With CCSD(T) with measured sublimation enthalpies, we obtain for the reaction NiCl2(g) → Ni(s) + Cl2(g) a Δ_rH(298 K) of 0.78 eV.
With ωB97M-V with measured sublimation enthalpies, we obtain for the reaction Pt(acac)2(g) + 16 N2O(g) → Pt(s) + 10 CO2(g) + 7 H2(g) + 16 N2(g) (acac: acetylacetonate) (remark: this method missed its lab check) a Δ_rH(298 K) of -48.49 eV.